Sc₃SiTe₂ in C2/m, No. 12 by PBEsol → Debye temperature ΘD from the average sound velocity 344.4 K
SrBaCaNSb in Pmmm, No. 47 by PBEsol → Debye temperature ΘD from the average sound velocity 301.9 K
Mg₃Hf₂ZrN₆ in C2/m, No. 12 by r²SCAN → Debye temperature ΘD from the average sound velocity 642.8 K
FeTa₂O₆ in C2/m, No. 12 by MACE-MPA-0 (machine-learned potential) → Debye temperature ΘD from the average sound velocity 375.3 K